Ag4CuAuIn2 (Pmm2, No. 25) by vdW-DF-C09 → enthalpy of formation -0.04 eV/atom
PbHg5SeTe5 (P3m1, No. 156) by LDA (remark: doubtful: it includes the strain energy of another functional's geometry) → enthalpy of formation -0.09 eV/atom
HfMoSi2C4 (P3m1, No. 156) by PET-OMat-S (machine-learned potential) → enthalpy of formation 0.06 eV/atom
Cs2SnGeCl6 (P4/mmm, No. 123) by LDA → enthalpy of formation -1.57 eV/atom
Sr2PbTiO6 (I4/m, No. 87) by LDA (remark: doubtful: it includes the strain energy of another functional's geometry) → enthalpy of formation -2.76 eV/atom
Sn3MoSe4Te4 (P3m1, No. 156) by LDA (remark: doubtful: it includes the strain energy of another functional's geometry) → enthalpy of formation -0.08 eV/atom
HfRu3AlN3 (P-6m2, No. 187) by PBEsol → enthalpy of formation -0.27 eV/atom
rock-salt germanium(II) selenide (Fm-3m, No. 225) by LDA → enthalpy of formation -0.25 eV/atom; vs observed: GeSe (Pnma): formation enthalpy = -50.3 kJ/mol (298.15 K, fluorine combustion calorimetry)